{"compound": "PdFeCoNi", "space_group": "Pmm2", "method": "MACE-MPA-0 (machine-learned potential)", "remark": "without LO-TO splitting", "maximum zone-center phonon frequency (no LO-TO splitting) [cm-1]": 212}
{"compound": "ScPt2In3", "space_group": "R3m", "method": "PET-OMat-S (machine-learned potential)", "remark": "without LO-TO splitting", "maximum zone-center phonon frequency (no LO-TO splitting) [cm-1]": 187}
{"compound": "CaBi2O4", "space_group": "Fd-3m", "method": "GGA-PBE", "remark": "without LO-TO splitting", "maximum zone-center phonon frequency (no LO-TO splitting) [cm-1]": 487}
{"compound": "ordered In0.5Ga0.5Se", "system": "2D sheet", "method": "DFT-LDA", "remark": "without LO-TO splitting", "maximum zone-center phonon frequency (no LO-TO splitting) [cm-1]": 274}
{"compound": "B2NP", "space_group": "P3m1", "system": "+0.5% uniaxial strain along [1-100]", "method": "DFT-LDA", "remark": "without LO-TO splitting", "maximum zone-center phonon frequency (no LO-TO splitting) [cm-1]": 1010}
{"compound": "Ca2HfNbO6", "space_group": "P4/mmm", "method": "MACE-MPA-0 (machine-learned potential)", "remark": "without LO-TO splitting", "maximum zone-center phonon frequency (no LO-TO splitting) [cm-1]": 737}
{"compound": "rock-salt NbC", "space_group": "Fm-3m", "method": "GGA-PBE", "remark": "without LO-TO splitting", "maximum zone-center phonon frequency (no LO-TO splitting) [cm-1]": 509, "measured": "zone-centre TO phonon = 17 THz (zone-centre optical mode, TO and LO not distinguished)"}
{"compound": "BaHgF2Cl2", "space_group": "R-3m", "method": "PET-OMAD-S+D3(BJ) (machine-learned potential)", "remark": "without LO-TO splitting", "maximum zone-center phonon frequency (no LO-TO splitting) [cm-1]": 331}
{"compound": "MnCo3", "space_group": "Pm-3m", "system": "on the lattice of IrCo3", "method": "GGA-PBE", "remark": "without LO-TO splitting", "maximum zone-center phonon frequency (no LO-TO splitting) [cm-1]": 270}
{"compound": "RhPt", "space_group": "R-3m", "system": "+2.4% shear strain between [1-100] and [11-20]", "method": "GGA-PBE", "remark": "without LO-TO splitting", "maximum zone-center phonon frequency (no LO-TO splitting) [cm-1]": 219}
{"compound": "C54 RuAl2", "system": "+2% uniaxial strain along [100], other dimensions held", "method": "GGA-PBEsol", "remark": "without LO-TO splitting", "maximum zone-center phonon frequency (no LO-TO splitting) [cm-1]": 455}
{"compound": "SnO2", "space_group": "P4_2/nmc", "method": "PBEsol+SOC", "remark": "without LO-TO splitting", "maximum zone-center phonon frequency (no LO-TO splitting) [cm-1]": 703, "measured": "SnO2 (rutile, P42/mnm): highest zone-centre phonon = 782 cm⁻¹ (single crystal, B2g)"}